junction between Hg0.6875Mg0.3125Se0.6875Te0.3125 and Hg0.125Zn0.1875Mg0.6875Te (substrate: CdS0.3125Te0.6875(001)) by HSE06+SOC => electron barrier from the first layer into the second layer 1.57 eV, hole barrier from the first layer into the second layer 0.176 eV, theoretical band gap of the first layer 0.465 eV, theoretical band gap of the second layer 2.21 eV
junction between InGaAs (56.25% In) and In0.125Ga0.875As0.25P0.75 (substrate: In0.125Al0.875As(001)) by HSE06+SOC => electron barrier from the first layer into the second layer 0.621 eV, hole barrier from the first layer into the second layer 0.324 eV, theoretical band gap of the first layer 0.660 eV, theoretical band gap of the second layer 1.61 eV